Relaxed structures from a DFT study of these cases:
- hydridodimethylaluminium adsorbed on bare Ru(0001)
- the reaction AlHMe2 → AlHMe* + Me* (AlHMe2 = hydridodimethylaluminium) on bare Ru(0001)
- the reaction AlHMe2 → AlCH4* + CH2* + H* (in which further bonds part too; AlHMe2 = hydridodimethylaluminium) on bare Ru(0001)
- the reaction AlHMe2 → AlCH3* + H* + CH3* (in which further bonds part too; AlHMe2 = hydridodimethylaluminium) on bare Ru(0001)

They can include metastable forms and reference structures, such as a clean host or a free molecule. Learned potentials proposed many of the starting structures, and made any amorphous part.

A slab (AlC2H7Ru64), relaxed in r2SCAN+rVV10 with the first 32 atoms held:
74
Lattice="10.788 0 0 -5.394 9.3427 0 0 0 25" pbc="T T F"
Ru 0 1.557 6
Ru 2.697 1.557 6
Ru 5.394 1.557 6
Ru 8.091 1.557 6
Ru -1.348 3.893 6
Ru 1.348 3.893 6
Ru 4.045 3.893 6
Ru 6.743 3.893 6
Ru -2.697 6.228 6
Ru 0 6.228 6
Ru 2.697 6.228 6
Ru 5.394 6.228 6
Ru -4.045 8.564 6
Ru -1.348 8.564 6
Ru 1.348 8.564 6
Ru 4.045 8.564 6
Ru 1.348 0.779 8.126
Ru 4.045 0.779 8.126
Ru 6.743 0.779 8.126
Ru 9.44 0.779 8.126
Ru 0 3.114 8.126
Ru 2.697 3.114 8.126
Ru 5.394 3.114 8.126
Ru 8.091 3.114 8.126
Ru -1.348 5.45 8.126
Ru 1.348 5.45 8.126
Ru 4.045 5.45 8.126
Ru 6.743 5.45 8.126
Ru -2.697 7.786 8.126
Ru 0 7.786 8.126
Ru 2.697 7.786 8.126
Ru 5.394 7.786 8.126
Ru 2.692 1.557 10.248
Ru 5.399 1.566 10.241
Ru -1.361 3.894 10.248
Ru 4.051 3.897 10.247
Ru -2.691 6.23 10.246
Ru -0.008 6.222 10.239
Ru -4.046 8.565 10.237
Ru -1.354 8.555 10.248
Ru 1.342 8.574 10.233
Ru -0.009 1.558 10.262
Ru 8.095 1.563 10.262
Ru 1.348 3.895 10.26
Ru 6.735 3.891 10.263
Ru 2.696 6.228 10.251
Ru 5.388 6.234 10.259
Ru 4.046 8.569 10.253
Ru 1.323 0.807 12.331
Ru 6.76 0.779 12.3
Ru 9.404 0.756 12.301
Ru 0.017 3.107 12.328
Ru 2.658 3.122 12.322
Ru 5.409 3.134 12.301
Ru 8.072 3.12 12.303
Ru -1.359 5.464 12.303
Ru 1.341 5.497 12.294
Ru 4.047 5.463 12.3
Ru 6.745 5.464 12.302
Ru -2.75 7.753 12.322
Ru 0.054 7.754 12.314
Ru 2.68 7.794 12.301
Ru 5.398 7.782 12.303
Ru 4.064 0.824 12.36
H 4.132 1.125 14
C 1.315 2.361 14.025
Al -1.3 8.572 14.298
H 1.325 1.327 14.445
H 2.22 2.869 14.434
H 0.44 2.87 14.486
C -1.369 8.421 16.239
H -0.536 7.822 16.613
H -2.295 7.932 16.552
H 4.071 0.059 16.718

A slab (AlC2H7Ru64), relaxed in r2SCAN+rVV10 with the first 32 atoms held:
74
Lattice="10.788 0 0 -5.394 9.3427 0 0 0 25" pbc="T T F"
Ru 0 1.557 6
Ru 2.697 1.557 6
Ru 5.394 1.557 6
Ru 8.091 1.557 6
Ru -1.348 3.893 6
Ru 1.348 3.893 6
Ru 4.045 3.893 6
Ru 6.743 3.893 6
Ru -2.697 6.228 6
Ru 0 6.228 6
Ru 2.697 6.228 6
Ru 5.394 6.228 6
Ru -4.045 8.564 6
Ru -1.348 8.564 6
Ru 1.348 8.564 6
Ru 4.045 8.564 6
Ru 1.348 0.779 8.126
Ru 4.045 0.779 8.126
Ru 6.743 0.779 8.126
Ru 9.44 0.779 8.126
Ru 0 3.114 8.126
Ru 2.697 3.114 8.126
Ru 5.394 3.114 8.126
Ru 8.091 3.114 8.126
Ru -1.348 5.45 8.126
Ru 1.348 5.45 8.126
Ru 4.045 5.45 8.126
Ru 6.743 5.45 8.126
Ru -2.697 7.786 8.126
Ru 0 7.786 8.126
Ru 2.697 7.786 8.126
Ru 5.394 7.786 8.126
Ru -0.011 1.546 10.244
Ru 2.682 1.557 10.243
Ru 8.089 1.564 10.239
Ru -1.359 3.899 10.244
Ru 1.355 3.894 10.242
Ru -0.001 6.23 10.25
Ru -1.345 8.565 10.249
Ru 1.346 8.567 10.248
Ru 4.051 8.557 10.227
Ru 5.396 1.557 10.256
Ru 4.05 3.894 10.26
Ru 6.735 3.896 10.261
Ru -2.696 6.225 10.266
Ru 2.692 6.23 10.26
Ru 5.394 6.225 10.257
Ru -4.057 8.572 10.256
Ru 9.375 0.734 12.307
Ru 4.023 0.791 12.327
Ru 6.769 0.783 12.301
Ru 5.404 3.12 12.298
Ru 8.074 3.11 12.304
Ru 2.719 3.161 12.29
Ru 6.742 5.449 12.305
Ru -1.36 5.469 12.301
Ru 1.36 5.471 12.298
Ru 4.043 5.458 12.302
Ru -2.7 7.746 12.285
Ru 0.01 7.77 12.297
Ru 2.698 7.798 12.301
Ru 5.385 7.783 12.304
Ru 1.42 0.756 12.408
Ru 0.008 3.178 12.357
H 0.138 3.474 13.999
H 3.785 0.701 14.202
C 2.626 0.787 14.217
Al -0.212 1.615 14.293
H 2.504 1.692 14.824
H -3.02 9.26 14.832
C -0.18 1.445 16.23
H -0.04 0.405 16.533
H 9.66 1.787 16.655
H 0.618 2.041 16.68

A slab (AlC2H7Ru64), relaxed in r2SCAN+rVV10 with the first 32 atoms held:
74
Lattice="10.788 0 0 -5.394 9.3427 0 0 0 25" pbc="T T F"
Ru 0 1.557 6
Ru 2.697 1.557 6
Ru 5.394 1.557 6
Ru 8.091 1.557 6
Ru -1.348 3.893 6
Ru 1.348 3.893 6
Ru 4.045 3.893 6
Ru 6.743 3.893 6
Ru -2.697 6.228 6
Ru 0 6.228 6
Ru 2.697 6.228 6
Ru 5.394 6.228 6
Ru -4.045 8.564 6
Ru -1.348 8.564 6
Ru 1.348 8.564 6
Ru 4.045 8.564 6
Ru 1.348 0.779 8.126
Ru 4.045 0.779 8.126
Ru 6.743 0.779 8.126
Ru 9.44 0.779 8.126
Ru 0 3.114 8.126
Ru 2.697 3.114 8.126
Ru 5.394 3.114 8.126
Ru 8.091 3.114 8.126
Ru -1.348 5.45 8.126
Ru 1.348 5.45 8.126
Ru 4.045 5.45 8.126
Ru 6.743 5.45 8.126
Ru -2.697 7.786 8.126
Ru 0 7.786 8.126
Ru 2.697 7.786 8.126
Ru 5.394 7.786 8.126
Ru -0.008 1.552 10.25
Ru -1.35 3.894 10.248
Ru 4.043 3.884 10.228
Ru -2.706 6.226 10.249
Ru 0.005 6.225 10.25
Ru -4.043 8.573 10.242
Ru 1.342 8.573 10.243
Ru 2.689 1.56 10.26
Ru 5.397 1.56 10.261
Ru 8.096 1.551 10.25
Ru 1.349 3.899 10.251
Ru 6.737 3.9 10.251
Ru 2.691 6.234 10.259
Ru 5.395 6.233 10.258
Ru -1.35 8.561 10.26
Ru 4.042 8.559 10.284
Ru 1.353 0.812 12.292
Ru 4.041 0.779 12.297
Ru 6.733 0.814 12.293
Ru 9.435 0.815 12.305
Ru -0.003 3.111 12.299
Ru 2.684 3.101 12.293
Ru 5.403 3.101 12.293
Ru 8.087 3.11 12.299
Ru 1.311 5.424 12.295
Ru 6.772 5.426 12.294
Ru -1.352 5.457 12.298
Ru -2.67 7.784 12.286
Ru -0.034 7.785 12.286
Ru 4.041 5.387 12.364
Ru 2.621 7.816 12.378
Ru 5.463 7.817 12.376
H 4.038 5.138 14.06
Al 4.044 6.943 14.292
H -4.281 8.198 14.308
H 1.575 8.2 14.296
C 2.331 7.704 14.949
C 5.748 7.708 14.963
H 1.767 6.906 15.442
H 6.309 6.913 15.462
H 2.605 8.487 15.662
H 5.471 8.495 15.671

A slab (AlC2H7Ru64), relaxed in r2SCAN+rVV10 with the first 32 atoms held:
74
Lattice="10.788 0 0 -5.394 9.3427 0 0 0 25" pbc="T T F"
Ru 0 1.557 6
Ru 2.697 1.557 6
Ru 5.394 1.557 6
Ru 8.091 1.557 6
Ru -1.348 3.893 6
Ru 1.348 3.893 6
Ru 4.045 3.893 6
Ru 6.743 3.893 6
Ru -2.697 6.228 6
Ru 0 6.228 6
Ru 2.697 6.228 6
Ru 5.394 6.228 6
Ru -4.045 8.564 6
Ru -1.348 8.564 6
Ru 1.348 8.564 6
Ru 4.045 8.564 6
Ru 1.348 0.779 8.126
Ru 4.045 0.779 8.126
Ru 6.743 0.779 8.126
Ru 9.44 0.779 8.126
Ru 0 3.114 8.126
Ru 2.697 3.114 8.126
Ru 5.394 3.114 8.126
Ru 8.091 3.114 8.126
Ru -1.348 5.45 8.126
Ru 1.348 5.45 8.126
Ru 4.045 5.45 8.126
Ru 6.743 5.45 8.126
Ru -2.697 7.786 8.126
Ru 0 7.786 8.126
Ru 2.697 7.786 8.126
Ru 5.394 7.786 8.126
Ru -0.004 1.56 10.242
Ru 2.697 1.56 10.241
Ru 5.4 1.557 10.247
Ru 8.085 1.555 10.24
Ru -1.35 3.899 10.241
Ru -2.694 6.224 10.248
Ru -4.048 8.563 10.24
Ru 1.346 3.89 10.263
Ru 4.044 3.899 10.259
Ru 6.732 3.899 10.281
Ru -0.002 6.232 10.257
Ru 2.7 6.227 10.258
Ru 5.388 6.227 10.259
Ru -1.354 8.567 10.255
Ru 1.345 8.564 10.257
Ru 4.047 8.568 10.262
Ru 6.745 0.738 12.292
Ru 1.346 0.78 12.298
Ru 4.034 0.752 12.284
Ru 9.442 0.763 12.295
Ru 0.015 3.12 12.295
Ru 2.662 3.123 12.291
Ru 1.348 5.444 12.3
Ru -1.311 5.468 12.292
Ru 4.014 5.469 12.304
Ru -2.681 7.81 12.285
Ru -0.011 7.793 12.298
Ru 2.702 7.789 12.3
Ru 5.37 7.811 12.291
Ru 5.314 3.067 12.38
Ru 8.162 3.073 12.368
Ru 6.744 5.545 12.379
H 8.357 2.954 14.063
H 4.437 2.353 14.33
Al 6.787 3.868 14.257
H 6.923 6.643 14.344
C 5.261 2.782 14.94
C 6.976 5.72 14.961
H 5.684 1.917 15.458
H -2.844 5.791 15.465
H 4.747 3.445 15.643
H 6.155 5.836 15.676

A slab (AlC2H7Ru64), relaxed in r2SCAN+rVV10 with the first 32 atoms held:
74
Lattice="10.788 0 0 -5.394 9.3427 0 0 0 25" pbc="T T F"
Ru 0 1.557 6
Ru 2.697 1.557 6
Ru 5.394 1.557 6
Ru 8.091 1.557 6
Ru -1.348 3.893 6
Ru 1.348 3.893 6
Ru 4.045 3.893 6
Ru 6.743 3.893 6
Ru -2.697 6.228 6
Ru 0 6.228 6
Ru 2.697 6.228 6
Ru 5.394 6.228 6
Ru -4.045 8.564 6
Ru -1.348 8.564 6
Ru 1.348 8.564 6
Ru 4.045 8.564 6
Ru 1.348 0.779 8.126
Ru 4.045 0.779 8.126
Ru 6.743 0.779 8.126
Ru 9.44 0.779 8.126
Ru 0 3.114 8.126
Ru 2.697 3.114 8.126
Ru 5.394 3.114 8.126
Ru 8.091 3.114 8.126
Ru -1.348 5.45 8.126
Ru 1.348 5.45 8.126
Ru 4.045 5.45 8.126
Ru 6.743 5.45 8.126
Ru -2.697 7.786 8.126
Ru 0 7.786 8.126
Ru 2.697 7.786 8.126
Ru 5.394 7.786 8.126
Ru 1.347 3.893 10.248
Ru 6.74 3.895 10.25
Ru -1.352 8.566 10.247
Ru 4.043 8.566 10.248
Ru -0.002 1.558 10.262
Ru 2.694 1.558 10.261
Ru 5.39 1.558 10.254
Ru 8.091 1.558 10.257
Ru -1.349 3.893 10.255
Ru 4.043 3.894 10.255
Ru -2.699 6.232 10.255
Ru 0 6.23 10.254
Ru 2.693 6.231 10.252
Ru 5.39 6.23 10.258
Ru -4.047 8.566 10.257
Ru 1.347 8.563 10.253
Ru 4.075 0.783 12.294
Ru 6.736 0.777 12.305
Ru 9.406 0.784 12.298
Ru -0.021 3.143 12.297
Ru 2.707 3.137 12.301
Ru 5.39 3.112 12.302
Ru 8.091 3.113 12.303
Ru 1.342 5.446 12.306
Ru -1.346 5.453 12.304
Ru 4.04 5.455 12.304
Ru 6.738 5.456 12.303
Ru -2.689 7.761 12.296
Ru -0.009 7.792 12.305
Ru 2.699 7.79 12.305
Ru 5.382 7.763 12.297
Ru 1.339 0.777 12.354
H 2.236 0.521 14.363
H 0.603 1.372 14.407
C 1.308 0.706 14.952
H -4.575 9.105 15.189
H 2.327 4.073 15.317
H 3.827 3.186 15.421
C 2.919 3.433 15.984
Al 1.937 1.825 16.444
H 3.216 4.035 16.846
H 1.605 1.364 17.923

A slab (AlC2H7Ru64), relaxed in r2SCAN+rVV10 with the first 32 atoms held:
74
Lattice="10.788 0 0 -5.394 9.3427 0 0 0 25" pbc="T T F"
Ru 0 1.557 6
Ru 2.697 1.557 6
Ru 5.394 1.557 6
Ru 8.091 1.557 6
Ru -1.348 3.893 6
Ru 1.348 3.893 6
Ru 4.045 3.893 6
Ru 6.743 3.893 6
Ru -2.697 6.228 6
Ru 0 6.228 6
Ru 2.697 6.228 6
Ru 5.394 6.228 6
Ru -4.045 8.564 6
Ru -1.348 8.564 6
Ru 1.348 8.564 6
Ru 4.045 8.564 6
Ru 1.348 0.779 8.126
Ru 4.045 0.779 8.126
Ru 6.743 0.779 8.126
Ru 9.44 0.779 8.126
Ru 0 3.114 8.126
Ru 2.697 3.114 8.126
Ru 5.394 3.114 8.126
Ru 8.091 3.114 8.126
Ru -1.348 5.45 8.126
Ru 1.348 5.45 8.126
Ru 4.045 5.45 8.126
Ru 6.743 5.45 8.126
Ru -2.697 7.786 8.126
Ru 0 7.786 8.126
Ru 2.697 7.786 8.126
Ru 5.394 7.786 8.126
Ru 2.696 1.557 10.237
Ru 5.396 1.551 10.246
Ru 8.084 1.568 10.248
Ru -2.702 6.22 10.242
Ru -0.012 6.229 10.233
Ru 5.393 6.222 10.247
Ru -4.048 8.568 10.248
Ru -1.343 8.573 10.249
Ru 1.35 8.574 10.239
Ru -0.005 1.564 10.261
Ru -1.351 3.886 10.262
Ru 1.345 3.89 10.253
Ru 4.038 3.895 10.259
Ru 6.741 3.9 10.263
Ru 2.697 6.23 10.251
Ru 4.044 8.564 10.26
Ru 1.312 0.787 12.33
Ru 4.047 0.841 12.323
Ru 6.726 0.781 12.304
Ru 9.454 0.767 12.328
Ru 2.702 3.112 12.303
Ru 5.383 3.105 12.302
Ru 8.078 3.128 12.303
Ru 0.001 3.157 12.3
Ru -1.34 5.434 12.299
Ru 4.035 5.442 12.299
Ru 6.733 5.427 12.301
Ru 1.333 5.46 12.3
Ru 0.056 7.755 12.314
Ru 2.653 7.769 12.294
Ru 5.368 7.815 12.323
Ru -2.727 7.747 12.361
C 10.749 0.015 14.028
H -2.952 7.537 14
Al -1.329 8.515 14.297
H 0.862 0.521 14.448
H 5.367 8.319 14.434
H 9.872 0.519 14.489
C -1.231 8.651 16.237
H 4.137 0.355 16.551
H -0.301 8.217 16.612
H -2.064 8.131 16.717

A slab (AlC2H7Ru64), relaxed in r2SCAN+rVV10 with the first 32 atoms held:
74
Lattice="10.788 0 0 -5.394 9.3427 0 0 0 25" pbc="T T F"
Ru 0 1.557 6
Ru 2.697 1.557 6
Ru 5.394 1.557 6
Ru 8.091 1.557 6
Ru -1.348 3.893 6
Ru 1.349 3.893 6
Ru 4.046 3.893 6
Ru 6.743 3.893 6
Ru -2.697 6.229 6
Ru 0 6.229 6
Ru 2.697 6.229 6
Ru 5.394 6.229 6
Ru -4.045 8.564 6
Ru -1.348 8.564 6
Ru 1.349 8.564 6
Ru 4.046 8.564 6
Ru 1.349 0.779 8.126
Ru 4.045 0.779 8.126
Ru 6.743 0.779 8.126
Ru 9.44 0.779 8.126
Ru 0 3.114 8.126
Ru 2.697 3.114 8.126
Ru 5.394 3.114 8.126
Ru 8.091 3.114 8.126
Ru -1.348 5.45 8.126
Ru 1.349 5.45 8.126
Ru 4.046 5.45 8.126
Ru 6.743 5.45 8.126
Ru -2.697 7.786 8.126
Ru 0 7.786 8.126
Ru 2.697 7.786 8.126
Ru 5.394 7.786 8.126
Ru 8.087 1.567 10.241
Ru 1.343 3.889 10.249
Ru 4.041 3.89 10.237
Ru 6.739 3.891 10.248
Ru -2.7 6.234 10.247
Ru -0.002 6.24 10.238
Ru 2.699 6.224 10.243
Ru 5.393 6.243 10.234
Ru 2.695 1.548 10.263
Ru 0.005 1.561 10.251
Ru 5.384 1.562 10.254
Ru -1.35 3.892 10.253
Ru -4.046 8.572 10.261
Ru -1.352 8.572 10.256
Ru 1.343 8.556 10.253
Ru 4.047 8.557 10.258
Ru 1.357 0.79 12.303
Ru 4.032 0.785 12.301
Ru 6.734 0.773 12.316
Ru 9.434 0.773 12.316
Ru 0.001 3.112 12.318
Ru 2.707 3.113 12.306
Ru 5.378 3.14 12.299
Ru 8.078 3.157 12.29
Ru 1.3 5.441 12.343
Ru 4.103 5.427 12.307
Ru 6.733 5.447 12.296
Ru -1.371 5.462 12.316
Ru -2.695 7.79 12.302
Ru -0.036 7.782 12.305
Ru 5.421 7.763 12.307
Ru 2.689 7.867 12.393
H 0.048 4.7 13.423
C 8.093 0.009 14.03
H 7.194 0.669 14.267
H 8.992 0.677 14.259
Al 2.739 6.008 14.286
H 2.706 8.664 14.882
C 2.685 6.16 16.228
H 1.756 6.628 16.562
H 3.524 6.744 16.615
H 2.739 5.167 16.682

A slab (AlC2H7Ru64), relaxed in r2SCAN+rVV10 with the first 32 atoms held:
74
Lattice="10.788 0 0 -5.394 9.3427 0 0 0 25" pbc="T T F"
Ru 0 1.557 6
Ru 2.697 1.557 6
Ru 5.394 1.557 6
Ru 8.091 1.557 6
Ru -1.348 3.893 6
Ru 1.348 3.893 6
Ru 4.045 3.893 6
Ru 6.743 3.893 6
Ru -2.697 6.228 6
Ru 0 6.228 6
Ru 2.697 6.228 6
Ru 5.394 6.228 6
Ru -4.045 8.564 6
Ru -1.348 8.564 6
Ru 1.348 8.564 6
Ru 4.045 8.564 6
Ru 1.348 0.779 8.126
Ru 4.045 0.779 8.126
Ru 6.743 0.779 8.126
Ru 9.44 0.779 8.126
Ru 0 3.114 8.126
Ru 2.697 3.114 8.126
Ru 5.394 3.114 8.126
Ru 8.091 3.114 8.126
Ru -1.348 5.45 8.126
Ru 1.348 5.45 8.126
Ru 4.045 5.45 8.126
Ru 6.743 5.45 8.126
Ru -2.697 7.786 8.126
Ru 0 7.786 8.126
Ru 2.697 7.786 8.126
Ru 5.394 7.786 8.126
Ru 2.698 1.55 10.243
Ru 0.006 1.559 10.241
Ru 5.382 1.557 10.231
Ru 6.743 3.896 10.237
Ru -2.697 6.235 10.249
Ru 2.693 6.224 10.224
Ru 5.395 6.232 10.241
Ru 8.089 1.563 10.25
Ru -1.349 3.892 10.256
Ru 1.339 3.9 10.254
Ru 4.046 3.896 10.27
Ru -0.005 6.234 10.266
Ru -4.05 8.568 10.254
Ru -1.348 8.558 10.258
Ru 1.341 8.563 10.25
Ru 4.047 8.562 10.255
Ru 1.364 0.794 12.299
Ru 4.032 0.782 12.302
Ru 6.756 0.776 12.325
Ru 9.415 0.77 12.323
Ru 0.011 3.109 12.323
Ru 2.665 3.085 12.323
Ru 5.434 3.092 12.313
Ru 8.065 3.146 12.298
Ru 1.357 5.449 12.327
Ru 6.735 5.445 12.304
Ru -1.369 5.457 12.325
Ru 4.041 5.496 12.314
Ru -2.7 7.789 12.303
Ru -0.036 7.783 12.304
Ru 2.694 7.808 12.328
Ru 5.417 7.757 12.3
H -0.006 4.677 13.384
C 8.095 0.002 14.017
Al 4.087 3.916 14.293
H 8.992 0.519 14.436
H 7.211 0.519 14.455
H 2.707 8.318 14.454
C 4.084 3.909 16.241
H 3.754 2.941 16.625
H 5.086 4.105 16.63
H 3.412 4.675 16.634

A slab (AlC2H7Ru64), relaxed in r2SCAN+rVV10 with the first 32 atoms held:
74
Lattice="10.788 0 0 -5.394 9.3427 0 0 0 25" pbc="T T F"
Ru 0 1.557 6
Ru 2.697 1.557 6
Ru 5.394 1.557 6
Ru 8.091 1.557 6
Ru -1.348 3.893 6
Ru 1.348 3.893 6
Ru 4.045 3.893 6
Ru 6.743 3.893 6
Ru -2.697 6.228 6
Ru 0 6.228 6
Ru 2.697 6.228 6
Ru 5.394 6.228 6
Ru -4.045 8.564 6
Ru -1.348 8.564 6
Ru 1.348 8.564 6
Ru 4.045 8.564 6
Ru 1.348 0.779 8.126
Ru 4.045 0.779 8.126
Ru 6.743 0.779 8.126
Ru 9.44 0.779 8.126
Ru 0 3.114 8.126
Ru 2.697 3.114 8.126
Ru 5.394 3.114 8.126
Ru 8.091 3.114 8.126
Ru -1.348 5.45 8.126
Ru 1.348 5.45 8.126
Ru 4.045 5.45 8.126
Ru 6.743 5.45 8.126
Ru -2.697 7.786 8.126
Ru 0 7.786 8.126
Ru 2.697 7.786 8.126
Ru 5.394 7.786 8.126
Ru -0.008 1.553 10.243
Ru 5.398 1.564 10.246
Ru 8.094 1.556 10.247
Ru -1.355 3.902 10.246
Ru 1.357 3.896 10.238
Ru 6.733 3.902 10.234
Ru 4.05 8.56 10.233
Ru 2.695 1.565 10.251
Ru 4.043 3.889 10.259
Ru -2.696 6.221 10.256
Ru -0.005 6.232 10.251
Ru 2.692 6.23 10.259
Ru 5.394 6.232 10.252
Ru -4.051 8.563 10.26
Ru -1.344 8.565 10.252
Ru 1.342 8.567 10.252
Ru 1.373 0.75 12.322
Ru 4.021 0.778 12.328
Ru 6.762 0.789 12.303
Ru 9.414 0.751 12.316
Ru 5.402 3.118 12.296
Ru 8.055 3.123 12.314
Ru 2.72 3.155 12.299
Ru 6.74 5.442 12.3
Ru -1.357 5.464 12.308
Ru 1.356 5.472 12.299
Ru 4.042 5.451 12.301
Ru -2.692 7.809 12.328
Ru 0.027 7.764 12.3
Ru 2.693 7.797 12.299
Ru 5.36 7.776 12.3
Ru 0.033 3.141 12.359
H 0.343 3.291 13.996
C -2.686 9.341 14.027
Al -1.33 2.401 14.321
H 3.609 0.513 14.439
H -2.663 8.306 14.443
H 1.831 0.496 14.492
C 9.383 2.309 16.263
H 8.52 1.731 16.599
H -0.505 1.841 16.669
H -1.482 3.311 16.693

A slab (AlC2H7Ru64), relaxed in r2SCAN+rVV10 with the first 32 atoms held:
74
Lattice="10.788 0 0 -5.394 9.3427 0 0 0 25" pbc="T T F"
Ru 0 1.557 6
Ru 2.697 1.557 6
Ru 5.394 1.557 6
Ru 8.091 1.557 6
Ru -1.348 3.893 6
Ru 1.349 3.893 6
Ru 4.046 3.893 6
Ru 6.743 3.893 6
Ru -2.697 6.229 6
Ru 0 6.229 6
Ru 2.697 6.229 6
Ru 5.394 6.229 6
Ru -4.045 8.564 6
Ru -1.348 8.564 6
Ru 1.349 8.564 6
Ru 4.046 8.564 6
Ru 1.349 0.779 8.126
Ru 4.045 0.779 8.126
Ru 6.743 0.779 8.126
Ru 9.44 0.779 8.126
Ru 0 3.114 8.126
Ru 2.697 3.114 8.126
Ru 5.394 3.114 8.126
Ru 8.091 3.114 8.126
Ru -1.348 5.45 8.126
Ru 1.349 5.45 8.126
Ru 4.046 5.45 8.126
Ru 6.743 5.45 8.126
Ru -2.697 7.786 8.126
Ru 0 7.786 8.126
Ru 2.697 7.786 8.126
Ru 5.394 7.786 8.126
Ru 8.089 1.542 10.238
Ru -0.013 1.557 10.241
Ru 2.691 1.553 10.247
Ru -1.341 3.903 10.246
Ru 1.344 3.898 10.228
Ru 6.73 3.895 10.246
Ru -2.691 6.235 10.212
Ru -1.357 8.559 10.247
Ru 5.391 1.564 10.251
Ru 4.047 3.89 10.255
Ru -0.001 6.226 10.256
Ru 2.696 6.23 10.261
Ru 5.382 6.229 10.266
Ru -4.042 8.555 10.255
Ru 1.349 8.572 10.256
Ru 4.038 8.561 10.26
Ru 1.342 0.778 12.3
Ru 4.033 0.76 12.298
Ru 6.717 0.755 12.29
Ru 9.45 0.768 12.3
Ru 0.046 3.079 12.308
Ru 2.675 3.115 12.293
Ru 5.36 3.118 12.299
Ru 8.03 3.063 12.349
Ru 1.366 5.436 12.323
Ru 4.017 5.443 12.298
Ru 6.709 5.451 12.324
Ru 0.023 7.828 12.318
Ru 2.698 7.789 12.302
Ru 5.356 7.808 12.299
Ru -2.718 7.838 12.378
Ru -1.366 5.468 12.459
H -0.026 6.235 13.398
C -2.725 6.303 13.777
H 7.725 2.924 13.987
H 7.065 5.714 14.092
Al -1.355 3.722 14.316
H -2.465 6.684 14.771
C -1.238 3.79 16.254
H -0.341 4.322 16.577
H -1.203 2.784 16.679
H -2.107 4.3 16.681
